CaB2S4 [Cc, monoclinic], point defect B_S[0] (site 2 of 4), supercell size: 42 atoms
functional: r²SCAN
net spin moment of the cell: 1 μB

paratellurite (tellurium dioxide), point defect Mn_Te, on 1 of 16 sublattice sites
functional: r2SCAN+rVV10
net spin moment of the cell: 3 μB
largest spin moment on one atom: 2.418 μB